{"compound": "TiCu3O4", "space_group": "P2/m", "system": "neutral Cu vacancy (site 1 of 3), 32-atom cell", "method": "r2SCAN", "mean radial shift ⟨Δr⟩ of the defect's first neighbours (negative if inward) [Å]": 0.217, "displacement d_max of the most displaced host atom [Å]": 0.217}
{"compound": "Ga3AlN4", "space_group": "I-42m", "system": "neutral Ga vacancy (site 2 of 2), 32-atom cell, from the pure elements", "method": "LDA", "remark": "doubtful: it includes the strain energy of another functional's geometry", "E_f [eV]": 7.4}
{"compound": "Ca2Pd4Ga3Si", "space_group": "P-4m2", "method": "LDA", "formation enthalpy [eV per atom]": -0.8}
{"compound": "CuYSTe", "space_group": "P2_1/c, #14", "system": "(010) surface plane, 7.4 Å thick", "method": "HSE06", "ionization potential (IP) [eV]": 5.4}
{"compound": "PdRhLaSbAs", "space_group": "P4/nmm, #129", "method": "HSE06", "D(E) averaged from about 0.2 eV below to about 0.2 eV above E_F [states/eV per atom]": 0.303}
{"compound": "AuPd4Pt3", "space_group": "C2/m, #12", "system": "V(Pd)^{×} (next to 3 Au, 4 Pd and 5 Pt), vs. pure elements, 32 atoms/cell", "method": "r2SCAN+SOC", "remark": "doubtful: it includes the strain energy of another functional's geometry", "E_f [eV]": 1.1}
{"compound": "Ga3ZnY4", "space_group": "Pmm2, #25", "system": "Sn(Ga) (site 3 of 3), site fraction 1/12", "method": "r2SCAN+SOC", "remark": "doubtful: it includes the strain energy of another functional's geometry", "substitution energy [eV]": -0.2}
{"compound": "Ti5GeSi2", "space_group": "Fmmm, #69", "method": "WC", "D(E) averaged from about 0.4 eV below to about 0.4 eV above E_F [states/eV per atom]": 1.035}
{"compound": "Cd7S6Se", "space_group": "P1", "system": "Hg substituting for Cd (site 4 of 7), 1 in 14", "method": "LDA", "remark": "doubtful: it includes the strain energy of another functional's geometry", "substitution energy [eV]": 0.8}
{"compound": "Hf5ScRu4Ni2", "space_group": "I4/mmm", "method": "PBEsol", "polycrystalline P-wave velocity [km/s]": 4.768, "polycrystalline shear wave velocity [km/s]": 2.460, "Debye temperature Θ_D from the average sound velocity [K]": 324.6}
{"compound": "V5Se4", "space_group": "I4/m, #87", "system": "Y(V) (12-fold site), site fraction 1/15", "method": "r2SCAN-L", "D(E) averaged from about 0.4 eV below to about 0.4 eV above E_F [states/eV per atom]": 0.797}
{"compound": "β-MoGe2", "space_group": "I4/mmm", "system": "La substituting for Mo, 1 in 9", "method": "r2SCAN+SOC", "D(E) averaged from about 0.4 eV below to about 0.4 eV above E_F [states/eV per atom]": 0.299}
{"compound": "InZn2PN4", "space_group": "Pmn2_1, #31", "system": "Cd(In), site fraction 1/4", "method": "HSE06", "calculated largest E_g near the Fermi energy [eV]": 2.755, "calculated occupied-unoccupied gap [eV]": 0.000}
{"compound": "Ir2Fe", "space_group": "C2/m, #12", "system": "(100) surface plane, 14.0 Å thick", "method": "HSE12s", "remark": "not the ground state", "net magnetization [Bohr magnetons per atom]": 1.5}
{"compound": "AgPt2Mg4", "space_group": "R-3m, #166", "method": "PBEsol", "formation enthalpy [eV per atom]": -0.6}
{"compound": "Ga2Pd2PtRh", "space_group": "Pmc2_1, #26", "system": "(110) surface plane, 7.2 Å thick", "method": "r2SCAN", "E_surf [J m⁻²]": 1.8}